DFT results

crystal	system	method	remark	shortest bond from adsorbate N to surface Ti [Å]
Zr(NEtMe)4 adsorbed on bare TiN(111), ending in Ti	not dissociated, surface concentration 0.68E14 cm-2	vdW-DF2	at best metastable, as a reacted form is lower in r2SCAN+rVV10	2.31